Calculated properties

Y:ZrO2 in the antipolar Pbca phase, 6.25 cation% Y, with compensating V_O on 1.56% of O sites (epitaxially strained to the (111) plane of the polar phase at -1% biaxial strain, in its own lowest-energy orientation, single Zr30Y2O63 SQS) was studied in r²SCAN+rVV10 (remark: not checked against measurements), where its shortest edge of the pseudocubic cell equals 5.034 Å, its middle edge of the pseudocubic cell equals 5.096 Å and its longest edge of the pseudocubic cell equals 5.252 Å.
H3O⁺-assisted hydrolytic Si–C bond rupture in aqueous medium (SiF3-CH(SiH3)2 cluster for SiC or SiCO) (plus 3 explicit H2O, etchant conc. 1 M, proceeding associatively) was studied in r²SCAN-D4/SMD//B3LYP-D4 (remark: this method missed its lab check; probably too high, as the hydronium must stay beside the bond), where its Gibbs energy of the reactant complex relative to the separated reactants (25 °C) equals 34.5 kJ/mol, its Gibbs energy of the first transition state relative to the separated reactants (Si-O forms and 2 H transfers, 25 °C) equals 74.6 kJ/mol, its Gibbs energy of the intermediate relative to the separated reactants (adduct, 25 °C) equals 69.2 kJ/mol, its Gibbs energy of the second transition state relative to the separated reactants (Si-O forms, Si-C breaks and H transfer, 25 °C) equals 173.7 kJ/mol and its Gibbs energy of the product complex relative to the separated reactants (25 °C) equals -28.5 kJ/mol.
Within a collision-limit estimate on r²SCAN-D4//PBE0-D3(BJ), the gas-phase reaction PdCl2 → PdCl + Cl (remark: not checked against measurements; spin-orbit coupling is treated only roughly; the program warned about an electronic state) is found to have a log10 of an upper bound on the high-pressure rate constant in s⁻¹ (200 °C) of -12.8, a log10 of an upper bound on the high-pressure rate constant in s⁻¹ (300 °C) of -7.7 and a log10 of an upper bound on the high-pressure rate constant in s⁻¹ (400 °C) of -4.1.
Within PBE0-D3(BJ), the gas-phase reaction SiH2Cl2 + HF → SiHFCl2 + H2 is found to have a magnitude of the transition state's imaginary frequency of 1087 cm-1, a F-H distance in the transition state (breaking bond) of 1.198 Å, a Si-H distance in the transition state (breaking bond) of 1.666 Å, a H-H distance in the transition state (forming bond) of 0.981 Å and a Si-F distance in the transition state (forming bond) of 1.906 Å.
Within r²SCAN, amorphous indium gallium zinc oxide (In:Ga:Zn = 2:3:1 in atomic ratio) with interstitial oxygen (charge 0, as a peroxide ion, with O bonded to Ga at 1.95 Å, In at 2.11 Å, and O bonded to Ga at 2.09 Å, In at 2.17 Å, In at 2.27 Å) (remark: a learned potential made the glass) is found to have a O-O bond length of 1.452 Å, a highest harmonic wavenumber of the defect's atoms, with the host held of 924 cm-1 and a mean Bader charge of that O of -0.71 e.
Within PBE0-D3(BJ), the gas-phase reaction AlH3(NMe3) → AlH(NMe3) + H2 is found to have a magnitude of the transition state's imaginary frequency of 1228 cm-1, a shortest Al-H distance in the transition state (breaking bond) of 1.608 Å, a longest Al-H distance in the transition state (breaking bond) of 1.810 Å and a H-H distance in the transition state (forming bond) of 1.208 Å.
H interstitial in amorphous In-Zn-O (In:Zn = 1:3) (q = -1, d(H–Zn) = 1.62, 1.76 Å, d(H–In) = 2.20 Å, nearest H···O = 2.49 Å) was studied in r²SCAN (remark: a learned potential made the glass; this method's wavenumbers just missed their lab check), where its highest harmonic wavenumber of H equals 1716 cm-1 and its Bader charge of H equals -0.47 e.
the gas-phase reaction GaCl2(NEt2) → GaCl(NEt2) + Cl was studied in a collision-limit estimate on PBE0-D3(BJ) (remark: not checked against measurements), where its log10 of an upper bound on the high-pressure rate constant in s⁻¹ (200 °C) equals -28.5, its log10 of an upper bound on the high-pressure rate constant in s⁻¹ (300 °C) equals -20.5 and its log10 of an upper bound on the high-pressure rate constant in s⁻¹ (400 °C) equals -14.9.
Within rev-vdW-DF2, CHNH2 adsorbed on Al-terminated RuAl(100) (remark: this method missed its lab check) is found to have a formation energy (against CH4(g), NH3(g) and H2(g)) of 1.47 eV.
Within CCSD(T)//PBE0-D3(BJ), the gas-phase reaction InH2(nPr) → InH3 + propene (remark: not checked against measurements) is found to have a reaction enthalpy at 298 K of 91.3 kJ/mol.
gaseous AsH(OMe) (name: hydrido(methoxo)arsenic) was studied in ωB97M-V without VV10//ωB97X-D3(BJ), where its dipole moment equals 1.30 D.
The reaction HfI4 → HfI3* + I* at a full inhibitor layer of ethanol (bound by EtOH → C2H5O* + ½ H2; 4.7 per nm²) on clean Cu(111) surface (1.48 nm² surface unit cell, gas-phase pressure of 10 Pa) was studied in transition-state theory on optB88-vdW//r²SCAN+rVV10 (remark: not checked against measurements; from a constrained structure, not a true saddle; includes a rearrangement of the surface; the inhibitors move aside, over an unknown barrier; with estimated vibrations), where its log10 of the reaction probability per collision (250 °C) equals 0.0.
The (301) facet of CuAl2 (I4/mcm) (outer planes as cut: Cu/Al/Al/Cu at depths of 0.0/0.4/0.5/0.9 Å, axes: 6.0 × 6.0 × 4.9 Å) was studied in r²SCAN+rVV10//rev-vdW-DF2 (remark: not checked against measurements), where its work function equals 4.2 eV.
Within r²SCAN ΔSCF on r²SCAN+rVV10 geometries, an N atom (in C8H23N4Zr; bonded to 2 C and Zr, and to 2 W of the surface) of reacted Zr(NMe2)4 (split into C8H23N4Zr (on W) and H (on W)) on clean W(110) surface (at a coverage of 0.88/nm²) (remark: its lab check passed, but had no case like this; other products may be lower) is found to have a core-level N 1s binding energy (from the Fermi level, calibrated to one measured line) of 399.04 eV.
Within LDA, Hf0.5Zr0.5O2 in the polar orthorhombic Pca2_1 structure with Al replacing 12.5% and Ce replacing 6.25% of the cations, charge-balanced by vacancies on 3.12% of the O sites (zero stress, single Hf13Zr13Al4Ce2O62 SQS, single domain, axis 1 ∥ long axis, axis 3 ∥ P (fluorite reference)) (remark: not checked against measurements) is found to have an elastic constant C11 of 338 GPa, an elastic constant C22 of 351 GPa, an elastic constant C33 of 361 GPa, an elastic constant C23 of 120 GPa, an elastic constant C13 of 118 GPa and an elastic constant C12 of 143 GPa.
gaseous BHI (name: hydridoiodoboron) was studied in ωB97M-V//ωB97X-D3(BJ), where its change in the cation's energy on relaxing from the neutral's geometry equals -1.06 eV.
a 5-layer-thick WS2 film stacked AbA-CaC-AcA-CbC-BcB (site order: bottom to top, uppercase = anion) was studied in rev-vdW-DF2 (remark: not checked against measurements), where its spacing between the facing atomic planes of layers 1 and 2 (from the bottom) equals 3.051 Å, its spacing between the facing atomic planes of layers 2 and 3 (from the bottom) equals 3.056 Å, its spacing between the facing atomic planes of layers 3 and 4 (from the bottom) equals 3.050 Å and its spacing between the facing atomic planes of layers 4 and 5 (from the bottom) equals 3.056 Å.
gaseous MoBr2(CO)4 (name: dibromotetracarbonylmolybdenum) was studied in ωB97M-V//ωB97X-D3(BJ), where its Mo 4d share of the orbital emptied by vertical ionization equals 60 %, its Br 4p share of the orbital emptied by vertical ionization equals 32 % and its root-mean-square radius of the orbital emptied by vertical ionization equals 1.9 Å.
the reaction NiCp(NO)* + H* → Ni(NO)* + CpH* on Al/Ni-terminated NiAl(110) was studied in optB88-vdW//rev-vdW-DF2 (remark: the same calculation in rev-vdW-DF2 missed its lab check; the saddle is only one stage's, and another may be higher; DFT didn't follow the whole path), where its activation barrier from the separately adsorbed reactants equals 1.85 eV.
Within r²SCAN, an O vacancy near the interface of orthorhombic Hf0.5Zr0.5O2(100) on amorphous SiO2 (0.3 Å into the orthorhombic Hf0.5Zr0.5O2 from interface 1, at a site bonded to 1 Hf + 1 Si + 1 Zr) (remark: one site in one model; shallow levels aren't counted) is found to have a stable charge with the Fermi level at the VBM of orthorhombic Hf0.5Zr0.5O2 of 2 e and a stable charge with the Fermi level at the CBM of orthorhombic Hf0.5Zr0.5O2 of -2 e.
free-standing rs-MgO(100) (bulk space group Fm-3m, thickness of 8 cation layers) (double-sided adsorption, 2 HCl per side per (2×2) cell of 35 Å²) was studied in r²SCAN+rVV10 (remark: not checked against measurements; sensitive to the arrangement of H), where its change from the bulk in the spacing between cation layers 1 and 2 (counted from the face with the higher vacuum level) equals 4.1 %, its change from the bulk in the spacing between cation layers 2 and 3 (counted from the face with the higher vacuum level) equals -0.5 %, its change from the bulk in the spacing between cation layers 3 and 4 (counted from the face with the higher vacuum level) equals 0.2 %, its change from the bulk in the spacing between cation layers 4 and 5 (counted from the face with the higher vacuum level) equals 0.0 %, its change from the bulk in the spacing between cation layers 5 and 6 (counted from the face with the higher vacuum level) equals 0.2 % and its change from the bulk in the spacing between cation layers 6 and 7 (counted from the face with the higher vacuum level) equals -0.2 %.
the protolytic elimination of HCl from CuCl + HCOOH to form Cu(HCOO) in the gas phase was studied in collision-limit rate theory on ωB97M-V//ωB97X-D3(BJ) (remark: this method missed its lab check on rates; no saddle was found, and the real rate may be far lower; the pair may be trapped as a complex), where its log10 of an upper bound on the rate constant in cm³ molecule⁻¹ s⁻¹ (100 °C, high-pressure limit) equals -15.8, its log10 of an upper bound on the rate constant in cm³ molecule⁻¹ s⁻¹ (200 °C, high-pressure limit) equals -14.5, its log10 of an upper bound on the rate constant in cm³ molecule⁻¹ s⁻¹ (300 °C, high-pressure limit) equals -13.6 and its log10 of an upper bound on the rate constant in cm³ molecule⁻¹ s⁻¹ (400 °C, high-pressure limit) equals -13.0.
ZrO2, tetragonal, S.G. P42/nmc, 25% of cation sites occupied by Sn (0 GPa, Zr24Sn8O64 quasirandom supercell, single configuration) was studied in GGA-PBEsol (remark: the same calculation in r2SCAN+rVV10 missed its lab check; the tetragonal cell is distorted, and is tetragonal only on average), where its energy relative to the polar Pca21 phase equals 12.6 meV per formula unit.
Zr5CuSn3 (P63/mcm) (after r2SCAN structural relaxation) was studied in LAK + Boltzmann transport with a constant mean free path (remark: the same calculation in r2SCAN missed its lab check; a component's sign depends on the scattering that is assumed; may not be converged; so anisotropic that a polycrystal's value can lie far from the mean), where its ordinary weak-field Hall coefficient at 295 K (negative if electron-like) (field along a) equals 0.207 ×10⁻¹⁰ m³/C, its ordinary weak-field Hall coefficient at 295 K (negative if electron-like) (field along c) equals 4.25 ×10⁻¹⁰ m³/C and its ordinary weak-field Hall coefficient at 295 K (negative if electron-like) (averaged over directions) equals 1.56 ×10⁻¹⁰ m³/C.
An F atom (bonded to C; one of 4 alike) of intact adsorbed hexafluoroacetylacetone (enol) on bare α-Al2O3(0001) (coverage 0.73 per nm²) was studied in r²SCAN ΔSCF on r²SCAN+rVV10 geometries (remark: its lab check passed, but had no case like this; at best metastable, as a reacted form is lower; a bond of the surface opens), where its core-level F 1s binding energy (from the vacuum level of the adsorbate-free surface, calibrated to one measured line) equals 694.16 eV.
Within r²SCAN-D4//ωB97X-D3(BJ), the gas-phase reaction between MoOCl3 and atomic H yielding MoOCl2 and HCl by abstraction (remark: the same calculation in ωB97M-V missed its lab check on activation energies) is found to have an activation enthalpy at 298 K (from separated reactants, triplet path) of -6.8 kJ/mol.
polar orthorhombic (Pca21) Hf0.5Zr0.5O2 with Ga on 9.38% of the cation sites and V on 9.38% of the cation sites (stress-free, one quasi-random Hf13Zr13Ga3V3O64 cell) was studied in LDA (remark: not checked against measurements), where its mean optical permittivity equals 5.72.
gaseous AuS (name: gold monosulfide) was studied in ωB97X-D3(BJ), where its Au-S distance equals 2.203 Å.
Within binary-encounter-Bethe (BEB) theory on Hartree-Fock orbitals with an ωB97M-V threshold, gaseous HfCl3(OAc) (name: (acetato)trichlorohafnium) (remark: not checked against measurements; Hartree-Fock's electronic state may differ from DFT's) is found to have a total electron-impact ionization cross section at 100 eV of 18.1 Å², a total electron-impact ionization cross section at 200 eV of 14.7 Å², a total electron-impact ionization cross section at 500 eV of 8.78 Å² and a total electron-impact ionization cross section at 1000 eV of 5.36 Å².
H_i point defect near the interface of a-HfO2 on a-Al2O3 (1.4 Å from interface 2 in a-Al2O3, bonded to 1 O for q = +1 and to 2 Hf for q = -1) was studied in HSE (remark: one site in one model; the H stays a proton, with its electrons on the stack's own atoms; this method missed its lab check), where its isotropic Hf-177 hyperfine coupling of the atom with the most spin (charge state 0) equals 292.0 MHz.
Within HSE06 on r²SCAN geometries, an In atom (bonded to 5 O; to 6 O without the defect; 3.95 Å from the defect) at an O vacancy holding one H (charge +1; as H on metal; the missing O was bonded to 1 In and 2 Ga; nearest metals Zn at 2.0 Å, In at 2.3 Å, Ga at 2.7 Å, Ga at 3.1 Å and Ga at 3.4 Å) in In-Ga-Zn oxide (amorphous, 1:4:1 metal atomic ratio) (remark: such values missed their lab check, which had only other elements; a learned potential made the glass; includes a lasting rearrangement of the glass) is found to have a quadrupole coupling C_Q of ¹¹⁵In of -352 MHz.
The ligand transfer O* + SO2Cl2 → O-SO2Cl* + Cl*, which hands Cl to a top Hf atom (originally bonded to 5 O) on bare amorphous HfO2 (1.19 nm² cell) was studied in r²SCAN+rVV10 (remark: not checked against measurements; one patch of a glass that a learned potential made), where its activation barrier (from the adsorbed state) equals 0.37 eV, its transition-state energy (relative to the separated reactants) equals -0.64 eV, its reverse barrier equals 2.51 eV and its overall barrier (largest rise from any state to a later one) equals 0.37 eV.